Calculated properties

We ran r2SCAN meta-GGA on the (11-23) surface of YBe3O3F3 (space group R3) and found that its surface formation energy is 0.88 J/m2.
We ran r2SCAN meta-GGA on the (301) surface plane of Ba2GaLaO5 (space group P2_1/c, No. 14) and found that its surface formation energy is 0.74 J/m2.
We ran r²SCAN+rVV10 on HfNOSe2Ta (space group P2_1, No. 4) and found that its magnetic moment per atom is 0.00 μB/atom.
We ran phonons at Γ and the response to a field (r²SCAN) on stannite Cu2CdSiTe4 (space group I-42m) (temperature: 600, bands: hse06, carriers: electrons, doping: 19) and found that its εs (AMSET input) is 12.7 and its effective polar optical phonon energy is 19 meV.
Experimentally, C2Ce (I4/mmm) has an ordered moment of 1.74 μB (tetragonal, for Ce, 4.2 K). We ran r2SCAN meta-GGA on alpha-C2Ce and found that its maximum magnetic moment on an individual atom is 0.73 Bohr magnetons, its saturation magnetization is 0.00 T, its modulus of the electron spin polarization P(EF) is 0.00 % and its FM stabilisation energy against the most favourable competing order is -9 meV per magnetic atom.
When the (311) surface plane of Tc2VW (space group Fm-3m, No. 225) is calculated with DFT (PBEsol), the workfunction is 4.13 eV.
When As6H4Si2Zn3 (space group Fdd2, No. 43) is calculated with r²SCANh, the magnetic moment per atom is 0.00 μB/atom.
We ran r2SCAN meta-GGA on Hg5NaPd3 (space group Aem2, No. 39) and found that its ω_max(Γ) without LO-TO splitting is 178 cm⁻¹, its lowest optical phonon frequency is 20 cm⁻¹ and its in-phase vibration frequency of Na and its periodic replicas is 146 cm⁻¹.
We ran HSE06+D3 on SSn (space group Pnma, No. 62) and found that its ω_max(Γ) in HSE06 without LO-TO splitting is 290 cm⁻¹, its fraction of the total IR intensity in the strongest line (HSE06) is 37 %, its band strength A of the most intense infrared absorption with the HSE06 hybrid functional is 681 km/mol per formula unit and its total IR intensity per unit volume (HSE06) is 39.81 km/mol per Å³.
We ran r2SCAN meta-GGA on Sb2Br5Cl (space group P1) and found that its optical dielectric constant calculated with r2SCAN is 4.22.
We ran vdW-DF3-opt2 on CaSe2Te8Y2 (space group P-4m2, No. 115) and found that its magnetic moment per atom is 0.00 μB/atom.
When TiNb2 (space group P21/m) is calculated with r²SCAN+rVV10, the formation energy per atom is 0.01 eV atom⁻¹.
We ran a model fitted to full electron-phonon transport (PBEsol, on bands fitted to HSE06's) on chalcopyrite-type LiN2P (carriers: holes) (remark: not converged) and found that its maximum p-type power factor (direction-averaged, from a model fitted to full matrix elements) is 31 μW/(cm K²).
When AlKSn5 (space group P3_121, No. 152) is calculated with r²SCAN+rVV10, the density is 4.82 g cm⁻³, the formation energy ΔEcp relative to the most competing phases is 62 meV atom⁻¹ and the cohesive energy (E_coh) is 3.25 eV atom⁻¹.
When CuNd2SbSe5 (space group Pnma, No. 62) is calculated with r²SCAN+rVV10 (remark: 4f levels left out), the calculated band-gap energy is 0.68 eV.
We ran HSE06 hybrid DFT on spinel Co2O4Zn (temperature: 300) and found that its HSE06 lattice thermal conductivity κ_lat in the c direction at 300 K from the phonon Boltzmann equation is 64.51 W/mK.
We ran Boltzmann equation in the hybrid HSE06 on Ge2N2O (space group Cmc2_1, No. 36) (temperature: 300) and found that its directionally averaged HSE06 κL at 300 K is 43.0 W/mK, its κL along the lowest-κ direction at 300 K (HSE06, BTE) is 31.92 W/mK, its lattice thermal conductivity anisotropy ratio κ_max/κ_min at 300 K (BTE, HSE06) is 1.59, its mean frequency-normalised phonon linewidth at 300 K from HSE06 Boltzmann transport is 0.70 % and its off-diagonal fraction κOD/κL at 300 K from phonon Boltzmann transport at the HSE06 level is 0.00 %.
When bixbyite Al2O3 (space group Ia-3) (temperature: 300, grain: 20) is calculated with Boltzmann equation in PET-MAD, on a structure that the potential relaxed and DFT didn't, the κl,avg (grain size 20 nm, 300 K, MLIP-BTE) is 6.90 W/mK.
We ran r²SCAN+rVV10 on Ru3Si2Y (space group Cccm, No. 66) and found that its formation energy per atom is -0.71 eV atom⁻¹.
We ran isotropic Eliashberg theory in r²SCAN on Ni5Si3 (space group P6_3/mcm, No. 193) and found that its superconducting critical temperature Tc (isotropic Migdal–Eliashberg, r2SCAN, with any spin–orbit coupling correction) is 0.0 K.
We ran r²SCAN+U on the (20-1) surface plane of Cu2HgO2 (space group C2/m, No. 12) and found that its surface formation energy is 0.25 J/m2.
We ran AMSET without the carriers' screening of phonons (r²SCAN's bands fitted to HSE06's, with spin-orbit coupling) on Te7Se2 (space group P2/c) (temperature: 300, bands: hse06, carriers: holes, doping: 19) and found that its Seebeck coefficient calculated with AMSET at 300 K and a hole concentration of 10¹⁹ cm⁻³ is 388 μV/K.
When AsBeGaTe (space group P3m1, No. 156) is calculated with r²SCAN+rVV10, the total (electronic + ionic) dielectric constant is 10.6.
When As2BeHf2 (space group P6_3/mmc, No. 194) is calculated with r2SCAN meta-GGA, the formation energy per atom is -0.68 eV atom⁻¹.
When VMnRuRh (space group F-43m) is calculated with r2SCAN meta-GGA, the magnetic moment per atom is 1.23 μB/atom.
When Ac3BaC8Co3Ni (space group P4_1, No. 76) (temperature: 600, bands: hse06, carriers: electrons, doping: 19) is calculated with AMSET without the carriers' screening of phonons (r²SCAN's bands fitted to HSE06's, without spin-orbit coupling), the n-type Seebeck coefficient S (10¹⁹ cm⁻³, 600 K, AMSET) is -452 μV/K, the n-type PF_max at 600 K calculated with AMSET is 20.2 μW/(cm K²), the peak n-type thermoelectric power factor S²σ at 600 K along the most favorable axis, from AMSET is 27.5 μW/(cm K²), the AMSET peak σS² along the most favourable axis divided by σS² along the least favourable axis at equal n-type doping and 600 K is 13.8 and the peak n-type ZT at 600 K with an assumed lattice thermal conductivity is 0.85.
When AlCsHgSe3 (space group P2_1/c, No. 14) is calculated with r2SCAN meta-GGA, the density is 4.88 g cm⁻³, the formation energy ΔEcp relative to the most competing phases is 41 meV atom⁻¹ and the cohesive energy (E_coh) is 3.03 eV atom⁻¹.
When Tl4SiS4 (space group Cc) is calculated with HSEsol, the volume is 27.3 Å³ per atom.
We ran r2SCAN meta-GGA on Mn4AsTe2 (space group I4/mmm) and found that its magnetic moment per atom is 0.00 μB/atom.
When Cs2YbCdF6 (space group Fm-3m) is calculated with r2SCAN meta-GGA, the density is 5.88 g cm⁻³, the formation energy ΔEcp relative to the most competing phases is 65 meV atom⁻¹ and the cohesive energy (E_coh) is 4.15 eV atom⁻¹.
We ran r²SCAN+rVV10 on HgMg3Te4 (space group P-43m, No. 215) and found that its formation energy per atom is -0.80 eV atom⁻¹.
When C3Cd2Hf2N8 (space group R-3m, No. 166) is calculated with HSE06 hybrid DFT, the calculated minimum direct band gap is 3.78 eV.